Simulation summary

At the DD-r2SCAN level, the point defect $\mathrm{Y_{i}}$ in diamond cubic elemental silicon (Fd-3m, cubic) (N↑ − N↓ equivalent to 0 μB at q = +3 and 1 μB at q = +2) (remark: such values missed their lab check) shows a Franck–Condon relaxation energy in charge state +3 after a vertical transition from charge state +2 of 0.07 eV, a Huang–Rhys factor S for relaxation in charge state +3 from the geometry of charge state +2 of 2.4, an effective phonon energy at charge +3, +3/+2 configuration coordinate of 30 meV, a Franck–Condon relaxation energy in charge state +2 after a vertical transition from charge state +3 of 0.07 eV, a Huang–Rhys factor S for relaxation in charge state +2 from the geometry of charge state +3 of 2.2 and an effective phonon energy at charge +2, +3/+2 configuration coordinate of 30 meV.